Simulation summary

- cubic SrYAl4 [F-43m]: HISS density of states within about 0.4 eV of the Fermi energy 0.419 states/eV per atom
- tetragonal Ag3Cu3Sn2 [P4mm]: r2SCAN density of states within about 0.4 eV of the Fermi energy 0.267 states/eV per atom
- Fe5Co2 [R-3m]: PBEsol theoretical band gap Eg 0.00 eV
- tetragonal GeS2 [I-42d], Ga-for-Ge substitution (Ga_Ge), 1 in 16: r2SCAN lattice parameter a 5.633 Å, cell parameter along the c axis 9.110 Å, avg. dopant–NN distance (4 neighbors) 2.277 Å, lattice volume change on a per-atom basis -0.605 %
- tetragonal PtIn4Ga [P4/mmm]: HISS mean atomic volume 22.7 Å3/atom
- tetragonal ThPt2 [I4/mmm]: PET-OMat-S (machine-learned potential) mean atomic volume 21.4 Å3/atom
- monoclinic Rb2CaZn2Se3S [Cm]: HSE06 B0 26 GPa
- tetragonal TiCo8 [I4/mmm]: SOGGA density of states within about 0.4 eV of the Fermi energy 1.139 states/eV per atom, spin polarisation in the vicinity of the Fermi level -53.85 %, largest single-site spin moment (m_max) 1.388 μB